F on O's site in amorphous InGaZnO4 (cooled at 3 K/ps), at an O site originally bonded to Zn at 2.02 Å, In at 2.07 Å, Zn at 2.10 Å, In at 2.12 Å, Fermi level at the conduction band minimum, against ½F2 and ½O2 | DD-PBE0 (remark: a learned potential made the glass; not checked against measurements; one site in one model) | formation energy in charge state +1 -0.57 eV
Rh(211) with adsorbed SiCl₃ | optB88-vdW//rev-vdW-DF2 (remark: the same calculation in rev-vdW-DF2 missed its lab check; some starts fell apart, so it may be short-lived) | ΔE_form with HCl, SiH₄ and H₂ gases as the energy reference -4.55 eV
Ru(101̄5) with adsorbed NH₂NH | rev-vdW-DF2 (remark: this method missed its lab check) | formation energy relative to NH₃(g) and H₂(g) -0.06 eV
atomic H on H-precovered Mo(110) (5.3 H/nm²), surface cell area 1.12 nm² | RPBE//rev-vdW-DF2 (remark: the same calculation in rev-vdW-DF2 missed its lab check on clean surfaces) | formation energy relative to H₂(g) -0.76 eV | change in adsorption energy relative to the clean surface (positive = weaker binding) -0.18 eV
self-adatom on Ir(111) precovered with 16.5 Si atoms nm⁻², surface cell area 1.03 nm² | rev-vdW-DF2 (remark: this method missed its lab check on clean surfaces; the surface itself rearranges; the layer has a lower arrangement that the search missed; the layer is metastable) | formation energy relative to Ir(s) -0.76 eV | change in adsorption energy relative to the clean surface (positive = weaker binding) -2.59 eV